Simulation summary

When Fe2PtAu in P4/mmm is calculated with PBEsol+SOC, the net magnetization is 1.53 Bohr magnetons per atom. We ran WC on rhombohedral AlZnSbTe(11-20) surface in R3m (film thickness 8.7 Å) and found that its ionization potential is 5.10 eV. We ran r2SCAN on a neutral Cr vacancy in NbCr in Pm-3m (32-atom cell, Cr-rich) and found that its ΔE_f is 1.68 eV. When tetragonal Cs2TeCl4Br2(1 0 0) surface in I4/mmm (film thickness 15.1 Å) is calculated with r2SCAN, the electron affinity χ is 3.89 eV.